When Al(C2H5)Cl2* → AlCl2* + C2H5* on the Al/Cu-terminated η2-CuAl(001) surface, indexed with b < c < a is calculated with harmonic transition-state theory on optB88-vdW//rev-vdW-DF2 (remark: the same calculation in rev-vdW-DF2 missed its lab check on barriers), the log10(k_1/s⁻¹), forward step, T = 200 °C is 6.0, the log10(k_1/s⁻¹), forward step, T = 300 °C is 7.1, the log10(k_1/s⁻¹), forward step, T = 400 °C is 7.9, the log10 of the backward rate constant in site⁻¹ s⁻¹ at 300 °C and unit coverages is 9.0 and the log10 of the reaction probability per gas-surface collision at 300 °C is 0.0.

When the reaction CH3NC(CH3)NCH2* → CH3NC(CH3)NCH* + H* on Cu(111) is calculated with harmonic transition-state theory on r²SCAN+rVV10//rev-vdW-DF2 (remark: the same calculation in rev-vdW-DF2 missed its lab check on barriers), the log10(k_1/s⁻¹), forward step, T = 200 °C is 2.9, the log10(k_1/s⁻¹), forward step, T = 300 °C is 4.8, the log10(k_1/s⁻¹), forward step, T = 400 °C is 6.1, the log10 of the backward rate constant in site⁻¹ s⁻¹ at 300 °C and unit coverages is 7.3 and the log10 of the reaction probability per gas-surface collision at 300 °C is 0.0.

When the reaction AlH(Me-amd)* → Al(Me-amd)* + H* on Al-terminated Ni2Al3(10-11) (Me-amd: N,N'-dimethylacetamidinate) is calculated with harmonic transition-state theory on rev-vdW-DF2 (remark: this method missed its lab check on barriers), the log10(k_1/s⁻¹), forward step, T = 200 °C is 2.5, the log10(k_1/s⁻¹), forward step, T = 300 °C is 4.3, the log10(k_1/s⁻¹), forward step, T = 400 °C is 5.6 and the log10 of the backward rate constant in site⁻¹ s⁻¹ at 300 °C and unit coverages is 5.7.

We ran harmonic transition-state theory on RPBE//rev-vdW-DF2 on splitting of SiH2OC(CH3)(CHC(CH3)(O))* on Rh(100) into co-product adsorbates acetylacetonate (acac*) and SiH2* (acac: acetylacetonate) (remark: the saddle is mainly another motion than the bond's breaking; a reactant or product has no intact minimum; further bonds break past the saddle) and found that its log10(k_1/s⁻¹), forward step, T = 200 °C is 11.9, its log10(k_1/s⁻¹), forward step, T = 300 °C is 12.0 and its log10(k_1/s⁻¹), forward step, T = 400 °C is 12.1.

When RuOF4(ads) → RuOF3(ads) + F(ads) on Ru(0001) at a Zn precoverage of 15.7 nm⁻² (cell cross-section 1.02 nm^2) is calculated with harmonic transition-state theory on optB88-vdW//rev-vdW-DF2 (remark: the same calculation in rev-vdW-DF2 missed its lab check on clean surfaces' barriers; an adsorbed state may be short-lived; the barrier may be far too high, as the path may not begin at the reactant's lowest pose; may be too fast, as any rise to the separated fragments isn't counted), the log10(k_1/s⁻¹), forward step, T = 200 °C is 7.7, the log10(k_1/s⁻¹), forward step, T = 300 °C is 8.5 and the log10(k_1/s⁻¹), forward step, T = 400 °C is 9.1.

We ran harmonic transition-state theory on rev-vdW-DF2 on the reaction Al(N(CH3)2)2* + ZrI4* → Al(N(CH3)2)2I* + ZrI3* on Al-terminated D023-ZrAl3(110) (remark: this method missed its lab check on barriers) and found that its log10 of the forward rate constant in site⁻¹ s⁻¹ at 200 °C and unit coverages is 6.8, its log10 of the forward rate constant in site⁻¹ s⁻¹ at 300 °C and unit coverages is 7.8, its log10 of the forward rate constant in site⁻¹ s⁻¹ at 400 °C and unit coverages is 8.5 and its log10 of the backward rate constant in site⁻¹ s⁻¹ at 300 °C and unit coverages is 9.6.

We ran harmonic transition-state theory on RPBE//rev-vdW-DF2 on the surface reaction H2O(ads) + O(ads) → 2 OH(ads) on Al-terminated NiAl(100) (remark: no saddle, as the path falls straight to the products) and found that its log10 of the forward rate constant in site⁻¹ s⁻¹ at 200 °C and unit coverages is 12.4, its log10 of the forward rate constant in site⁻¹ s⁻¹ at 300 °C and unit coverages is 12.5, its log10 of the forward rate constant in site⁻¹ s⁻¹ at 400 °C and unit coverages is 12.5 and its log10 of the backward rate constant in site⁻¹ s⁻¹ at 300 °C and unit coverages is 4.3.

When the TiSi2(131) surface step SiH3Br(ad) → SiH3(ad) + Br(ad) (Strukturbericht C54, Si/Ti-terminated, cell edges a < b < c) is calculated with harmonic transition-state theory on optB88-vdW//rev-vdW-DF2 (remark: the same calculation in rev-vdW-DF2 missed its lab check on barriers; the saddle has no imaginary mode on a rigid slab; it probably has a faster way to split; the saddle is mainly another motion than the bond's breaking), the log10(k_1/s⁻¹), forward step, T = 200 °C is 8.2, the log10(k_1/s⁻¹), forward step, T = 300 °C is 9.0, the log10(k_1/s⁻¹), forward step, T = 400 °C is 9.5, the log10 of the backward rate constant in site⁻¹ s⁻¹ at 300 °C and unit coverages is -0.7 and the log10 of the reaction probability per gas-surface collision at 300 °C is 0.0.